Simulation summary

Calculations on fluorine substituting for oxygen in amorphous gallium zinc oxide with Ga:Zn = 1:2 (fluorine incorporated as fluoride, binding gallium at 1.99 Å and two zinc atoms at 2.06 and 2.18 Å, defect charge +1) with r²SCAN (remark: a learned potential made the glass) yield a harmonic wavenumber of the highest localised defect vibration (host immobilised) of 396 1/cm and a net charge on that F (Bader partitioning) of -0.80 e.